DFT results

Task: estimate the rVV10 result for Pd₃V₂S₈ (P3̄m1).
Answer: lowest optical phonon at the zone centre (negative if imaginary) 73.52 cm⁻¹

Q: What does r2SCAN+rVV10 give for carbon dioxide (P4₂/mnm) (pressure: 1 GPa)?
A: The lowest optical phonon at the zone centre (negative if imaginary) is 123.0 cm⁻¹.

Q: What does PET-OMAD-S (machine-learned potential) give for GaAl₇Sb₂As₆ (Pm)?
A: The lowest optical phonon at the zone centre (negative if imaginary) is 42.79 cm⁻¹.

Q: What does PET-OMat-S (machine-learned potential) give for La₂ScAg (I4/mmm)?
A: The lowest optical phonon at the zone centre (negative if imaginary) is 49.24 cm⁻¹.

Task: estimate the MACE-MPA-0 (machine-learned potential) result for Mn₅Ga (Cmmm) (remark: doubtful: it relaxed to a cell whose proportions differ from the given one's by over 8%).
Answer: lowest optical phonon at the zone centre (negative if imaginary) 113.9 cm⁻¹

Q: What does GAM give for Tl₂GeClBr₃ (Immm)?
A: The lowest optical phonon at the zone centre (negative if imaginary) is -129.8 cm⁻¹, the onset of strong absorption (10 per μm) is 2.380 eV, the reflectance at 589 nm is 20.93 %, the refractive index at 589 nm is 2.612 and the extinction coefficient at 193 nm is 1.228.

Task: estimate the vdW-DF-cx result for SrY₃Mg₄ (P4/mmm).
Answer: lowest optical phonon at the zone centre (negative if imaginary) 48.32 cm⁻¹

Q: What does LDA give for CdI2-type magnesium iodide?
A: The lowest optical phonon at the zone centre (negative if imaginary) is 68.50 cm⁻¹.